Mn2Co5Pt (No. 123) by PET-OMat-S (machine-learned potential) -> volume 11 Å³/atom
Y2In2AlN5 (No. 166), under biaxial strain of +3% in the (0001) plane by DFT-PBE -> calculated minimum direct band gap 1.162 eV
ZrSi2CGe2 (No. 156) by DFT-PBE (remark: doubtful: it includes the strain energy of another functional's geometry) -> formation enthalpy 0.1 eV atom⁻¹
Ca3Co2Si4O14 (Cm) by PBE+U -> a-axis length 11.23 angstrom, b 11.02 angstrom, c lattice constant 5.147 angstrom, conventional unit-cell parameter β 92.00 deg
Ti2N2O (No. 36), lattice fixed to that of Ge2N2O by DFT-PBE -> calculated minimum direct band gap 2.086 eV
33R-SiC by DFT-PBE -> a-axis length 3.095 angstrom, c lattice constant 83.53 angstrom, mass density 3.171 g cm⁻³, average distance from each atom to its closest neighbor 1.895 angstrom [observed: a = 3.08, c = 83.1 Å (33R); SiC (α (hexagonal), P63mc): density 3.21 g/cm³]
ordered ZnS0.5Se0.5 (No. 160), at p = 3 GPa by DFT-r2SCAN (remark: doubtful: it includes the strain energy of another functional's geometry) -> enthalpy difference with respect to the P3m1 structure -1.63 meV per atom
SnPtTe4 (No. 12) by PBE+D3(BJ) -> mass density 8.378 g cm⁻³, average distance from each atom to its closest neighbor 2.772 angstrom, a-axis length 12.97 angstrom, b 4.145 angstrom, c lattice constant 7.228 angstrom, conventional unit-cell parameter β 122.8 deg
hexagonal close-packed Zn, under biaxial strain of +1.5% in the (11-20) plane by DFT-PBEsol -> strain along the (11-20) plane normal -0.541 %
Rh4Ni4Zn5C4 (No. 65) by DFT-PBE -> magnetization M 0.0 μB/atom
Pb5STe4 (I4/mmm), at 1 GPa by GFN1-xTB (tight binding) -> volume 28 Å³/atom
Ta3NbC4 (C2/m) by DFT-r2SCAN -> shortest Ta nearest-neighbour distance 2.225 angstrom, longest Ta bond length in the first coordination shell 2.234 angstrom